Ni$_3$Au (I4/mmm, No. 139) by r2SCAN (remark: doubtful) => mean atomic volume 12 Å³ per atom